A surface Mo atom (bonded to O and 10 Mo, and to Cl of the adsorbate; 1.1 Å below the adsorbate-free surface's top heavy atom) beside reacted HCl (split into Cl (on Mo) and H (on Mo)) on Mo(110)-(2×1) with 0.5 ML of O in threefold hollow sites (adsorption density 0.89 nm⁻²) was studied in RPBE ΔSCF on r²SCAN+rVV10 geometries (remark: other products may be lower), where its binding energy of the Mo 3d5/2 photoemission line (zero at the Fermi level, calibrated using one measured line) equals 228.06 eV and its Mo 3d5/2 BE shift from the substrate signal equals 0.17 eV.